DFT results

[PBEsol on r²SCAN+rVV10 geometries] a shorted capacitor of polar (Pca21) Hf0.5Zr0.5O2 (001) between Ti-ended TiN(111) electrodes, 8 cation planes thick, ordered alloy, rock-salt TiN strained to fit the film, abrupt single-domain model, polarization counted from cubic fluorite, with Y in place of all the outermost cations and 1/2 O removed for each outermost cation at its top interface, polarized toward the top interface (remark: not checked against measurements; the reference film became distorted at an interface): change in electron barrier height at the top interface relative to the stoichiometric interface = 0.13 eV